First-principles data

According to full matrix elements in PBEsol, on HSE06's bands, InTe (indium(II) telluride) [P6$_{3}$/mmc] (carriers: holes) has a hole mobility from full matrix elements of 190 cm²/(V s).

At the full matrix elements in PBEsol, on HSE06's bands level, 6H-carborundum [P6$_{3}$mc] shows a hole mobility from full matrix elements of 130 cm²/(V s).

At the full matrix elements in PBEsol, on HSE06's bands level, CdBeTe$_{2}$ [P$\bar{4}$m2] (carriers: holes) shows a hole mobility from full matrix elements of 290 cm²/(V s).

At the full matrix elements in PBEsol, on HSE06's bands level, LiAlSi$_{2}$C$_{3}$ [Cmc2$_{1}$] (carriers: holes) shows a hole mobility from full matrix elements of 270 cm²/(V s).

At the full matrix elements in PBEsol, on HSE06's bands level, InAl$_{2}$Sb$_{3}$ [Cc] shows a hole mobility from full matrix elements of 470 cm²/(V s).

According to full matrix elements in PBEsol, on HSE06's bands, half-Heusler ZrPdSn has a hole mobility from full matrix elements of 150 cm²/(V s).

According to full matrix elements in PBEsol, on HSE06's bands, hexagonal cadmium(II) selenide (carriers: holes) has a hole mobility from full matrix elements of 44 cm²/(V s).

According to full matrix elements in PBEsol, on HSE06's bands, CdBe$_{3}$Se$_{4}$ [I$\bar{4}$2m] (carriers: holes) has a hole mobility from full matrix elements of 170 cm²/(V s).

According to full matrix elements in PBEsol, on HSE06's bands, chalcopyrite BeSiAs2 [I-42d] (carriers: holes) has a hole mobility from full matrix elements of 650 cm²/(V s).

According to full matrix elements in PBEsol, on HSE06's bands, TlYS$_{2}$ [R$\bar{3}$m] (carriers: holes) has a hole mobility from full matrix elements of 78 cm²/(V s).

According to full matrix elements in PBEsol, on HSE06's bands, HgCdBe2Te4 [I-42m] (carriers: holes) has a hole mobility from full matrix elements of 340 cm²/(V s).

According to full matrix elements in PBEsol, on HSE06's bands, MgAl$_{2}$Si$_{4}$C$_{6}$ [P$\bar{3}$m1] (carriers: holes) has a hole mobility from full matrix elements of 12 cm²/(V s).